DFT results

Q: What does harmonic transition-state theory on optB88-vdW//rev-vdW-DF2 give for C₂H₅* → CH₃CH* + H* on the Si-terminated NiSi₂(111) surface (remark: the same calculation in rev-vdW-DF2 missed its lab check on barriers)?
A: The log10 of the forward rate constant in s⁻¹ (200 °C) is -5.6, the log10 of the forward rate constant in s⁻¹ (300 °C) is -2.4, the log10 of the forward rate constant in s⁻¹ (400 °C) is -0.2 and the log10 of the backward rate constant in s⁻¹ (300 °C, per site at unit coverages) is 6.2.

Task: estimate the harmonic transition-state theory on r2SCAN+rVV10//rev-vdW-DF2 result for the reaction Al(N(CH3)2)3* + ScCl3* → Al(N(CH3)2)3Cl* + ScCl2* on Al/Sc-terminated Al3Sc(111) (remark: the same calculation in rev-vdW-DF2 missed its lab check on barriers).
Answer: log10 of the forward rate constant in s⁻¹ (200 °C, per site at unit coverages) -2.1, log10 of the forward rate constant in s⁻¹ (300 °C, per site at unit coverages) 0.4, log10 of the forward rate constant in s⁻¹ (400 °C, per site at unit coverages) 2.1 and log10 of the backward rate constant in s⁻¹ (300 °C, per site at unit coverages) 9.1

Task: estimate the harmonic transition-state theory on optB88-vdW//rev-vdW-DF2 result for the surface reaction CH₃C(O)CHCHCHC_ads → CH₃C(O)CHCCHC_ads + H_ads on single-crystal Ru(0001) (remark: the same calculation in rev-vdW-DF2 missed its lab check on barriers).
Answer: log10 of the forward rate constant in s⁻¹ (200 °C) 10.5, log10 of the forward rate constant in s⁻¹ (300 °C) 11.0, log10 of the forward rate constant in s⁻¹ (400 °C) 11.4 and log10 of the backward rate constant in s⁻¹ (300 °C, per site at unit coverages) 8.0

Task: estimate the harmonic transition-state theory on r2SCAN+rVV10//rev-vdW-DF2 result for the surface reaction CH₃NCH₂_ads → CH₃NCH_ads + H_ads on single-crystal Cu(111) (remark: the same calculation in rev-vdW-DF2 missed its lab check on barriers).
Answer: log10 of the forward rate constant in s⁻¹ (200 °C) 3.8, log10 of the forward rate constant in s⁻¹ (300 °C) 5.4, log10 of the forward rate constant in s⁻¹ (400 °C) 6.4, log10 of the backward rate constant in s⁻¹ (300 °C, per site at unit coverages) 6.0 and log10 of the reaction probability per collision from the gas (300 °C) -3.0

Q: What does harmonic transition-state theory on rev-vdW-DF2 give for the reaction SiHI* → SiH* + I* on Si-terminated C54-TiSi2(111) (remark: this method missed its lab check on barriers)?
A: The log10 of the forward rate constant in s⁻¹ (200 °C) is 8.6, the log10 of the forward rate constant in s⁻¹ (300 °C) is 9.3, the log10 of the forward rate constant in s⁻¹ (400 °C) is 9.8 and the log10 of the backward rate constant in s⁻¹ (300 °C, per site at unit coverages) is 8.3.

Task: estimate the harmonic transition-state theory on rev-vdW-DF2 result for the reaction AlH2(Cp)* → AlH(Cp)* + H* on Al/Ir-terminated IrAl(110) (remark: this method missed its lab check on barriers; a bond is so stretched that an adsorbate may be little more than its pieces; the saddle has no imaginary mode on a rigid slab).
Answer: log10 of the forward rate constant in s⁻¹ (200 °C) 11.0, log10 of the forward rate constant in s⁻¹ (300 °C) 11.4 and log10 of the forward rate constant in s⁻¹ (400 °C) 11.6

Q: What does harmonic transition-state theory on rev-vdW-DF2 give for CH₃CHCHCH* dissociation to CH₃CCHCH* + H* on Si-terminated PtSi(011) (cell axes ordered b < a < c) (remark: this method missed its lab check on barriers; the barrier may be too low, as DFT didn't follow the whole path)?
A: The log10 of the forward rate constant in s⁻¹ (200 °C) is 0.1, the log10 of the forward rate constant in s⁻¹ (300 °C) is 2.3, the log10 of the forward rate constant in s⁻¹ (400 °C) is 3.9 and the log10 of the backward rate constant in s⁻¹ (300 °C, per site at unit coverages) is 2.6.

Task: estimate the harmonic transition-state theory on RPBE//rev-vdW-DF2 result for the reaction cod* → cyclo[CH2CH2CHCHCH2CHCHCH]* + H* on Al-terminated θ-CuAl2(001) (cod: 1,5-cyclooctadiene).
Answer: log10 of the forward rate constant in s⁻¹ (200 °C) -1.8, log10 of the forward rate constant in s⁻¹ (300 °C) 0.6, log10 of the forward rate constant in s⁻¹ (400 °C) 2.3, log10 of the backward rate constant in s⁻¹ (300 °C, per site at unit coverages) 4.7 and log10 of the reaction probability per collision from the gas (300 °C) -14.9